Calculated properties

HgIn₄Te₂Se (P2/m); r²SCAN+rVV10; elastic constant (C46) 8.9 GPa
Ca₂LaSbO₆ (P2₁/c); r²SCAN shifted to the HSE06 gap; onset of direct absorption at 1 per μm 5.96 eV; calculated onset above band gap 0.61 eV; onset of direct absorption at 10 per μm 6.40 eV; direct absorption at 589 nm 0.00 per μm; efficiency of an ideal solar cell 0.5 μm thick by direct absorption 0.0 %
Ca₂Pd(PO₄)₂ (C2/m); r²SCAN shifted to the HSE06 gap; refractive index at 589 nm (at 9° from c) 1.68; refractive index at 589 nm (along b) 1.77; refractive index at 589 nm (nearly perpendicular to the bc plane) 1.81
V₄Mo₃Ir (P4/mmm); r2SCAN; shear modulus 107 GPa; Young's modulus 281 GPa; Poisson ratio 0.32; density 10.1 g/cm³; hydrostatic bulk modulus 255 GPa; universal anisotropy index 0.37
Sr3Pt3Sn (Cmcm); r2SCAN; mean Bader charge (Sr) 1.36 e; mean Bader charge (Pt) -1.33 e; mean Bader charge (Sn) -0.07 e
LiHg2I (Cmcm); r²SCAN+rVV10; mean Bader basin volume (Li) 4.4 Å³; mean Bader basin volume (Hg) 28.9 Å³; mean Bader basin volume (I) 50.3 Å³
Mn₂VAl (P4/mmm); r2SCAN; absorption of a small sphere in water (400 to 700 nm) 12 μm²/μm³; absorption of a small sphere in water (700 to 1350 nm) 5.0 μm²/μm³
Zr₄Zn₃Al (P4/mmm); r2SCAN; plasma frequency 3.50 eV; rms Fermi velocity 3.94 ×10⁵ m/s; resistivity times mean free path 17.0 ×10⁻¹⁶ Ω m²; lowest plasma frequency 3.34 eV; highest plasma frequency 3.58 eV; resistivity times mean free path along best axis 14.5 ×10⁻¹⁶ Ω m²
Li₂YbGeO₂S₂ (C2); r2SCAN; field gradient Vzz (Li) -0.21 ×10²¹ V/m²; field gradient's asymmetry (Li) 0.85; quadrupole coupling size (Li) 0.207 MHz; highest NQR line (Li) 0.115 MHz; field gradient Vzz (Ge) 3.68 ×10²¹ V/m²; field gradient's asymmetry (Ge) 0.55
Mn(CO₃)(O₂) (P1); r²SCAN+U+rVV10; mean Bader basin volume (Mn) 10.0 Å³; mean Bader basin volume (C) 3.0 Å³; mean Bader basin volume (O) 14.5 Å³
La₇Ir₂Te₂ (Imm2); r2SCAN; volume 31.6 Å³/atom
Ca₂Mg₂As₃ (C2/m); r2SCAN; energy above hull 45 meV/atom; cohesive energy 3.45 eV/atom; density 3.54 g/cm³
Sc₆GeC₂S₃ (C2/m); r2SCAN; mean interband ε2 from 800 to 2500 nm 8.8
BaCuGe (P2₁3); r2SCAN; wavelength (dip in reflectance) 650 nm; reflectance (dip in reflectance) 44 %
KI₂ (C2/m); r²SCAN+rVV10; mean electron effective mass 0.77 m_e
CsRbK₂OI₂ (I4mm); r²SCAN+rVV10; mean electron effective mass 0.37 m_e
C₈H₆Mn₂O₆S₃ (P2₁/m); r²SCAN+rVV10; energy above hull 307 meV/atom; cohesive energy 4.89 eV/atom; density 1.94 g/cm³
K₂Tl₃PuO₆ (C2/m); r2SCAN; calculated least direct gap 1.39 eV; calculated band gap with spin-orbit coupling 1.20 eV
Fe₃Cr₂Ti(PO₄)₆ (P1); r²SCAN+U; shear modulus 46.9 GPa; Young's modulus 126 GPa; Poisson ratio 0.35; density 3.42 g/cm³; hydrostatic bulk modulus 137 GPa; universal anisotropy index 1.0
Pd₁₄PtAg (Amm2); r2SCAN; nearest neighbours (Pd–Ag) 2.76 Å; nearest neighbours (Pd–Pd) 2.76 Å; nearest neighbours (Pd–Pt) 2.77 Å
V₅Zn₂ (I4/mmm); r2SCAN; states at the Fermi level 0.59 per eV per atom
Ba₃Cu₃Si₂ (R3̄m); r2SCAN; nearest neighbours (Cu–Si) 2.36 Å; nearest neighbours (Ba–Si) 3.35 Å; nearest neighbours (Ba–Ba) 3.50 Å
Li4Ca(BO3)2 (Pnnm); r²SCAN shifted to the HSE06 gap; onset of direct absorption at 1 per μm 7.26 eV; calculated onset above band gap 0.58 eV; onset of direct absorption at 10 per μm 8.05 eV; direct absorption at 589 nm 0.00 per μm; efficiency of an ideal solar cell 0.5 μm thick by direct absorption 0.0 %
La₃BiO₇ (Cmcm); r2SCAN; field gradient Vzz (Bi) 28.0 ×10²¹ V/m²; field gradient's asymmetry (Bi) 0.38; quadrupole coupling size (Bi) 286 MHz; highest NQR line (Bi) 47.1 MHz